rock-salt barium monosulfide (Fm-3m), +1% biaxial strain in (001), no Poisson relaxation
functional: PBE+D3
remark: doubtful
mean electron mass: 0.41 electron masses

ScAlN2 (P-4m2), -1% biaxial strain in the (001) plane
functional: PBEsol on HSE06 bands + SOC
remark: doubtful
electron mobility at 300 K (mean over directions): 264.3 cm²/(V s)
electron mobility at 300 K (in the strained plane, on average): 283.8 cm²/(V s)
electron mobility at 300 K (normal to the strained plane): 225.4 cm²/(V s)
hole mobility at 300 K (mean over directions): 54.18 cm²/(V s)
hole mobility at 300 K (normal to the strained plane): 100.5 cm²/(V s)

AlB2-type niobium diboride, uniaxial strain ∥ [0001]: -0.5%
functional: rev-vdW-DF2
density of states within about 0.2 eV of the Fermi level: 0.343 states/eV per atom
mean Fermi velocity: 8.193 10⁵ m/s
energy relative to the unstrained cell: 0.245 meV/atom
uniaxial stress, positive in tension: -1.742 GPa

wurtzite MgS (P63mc)
functional: PBE
calculated band gap: 3.5 eV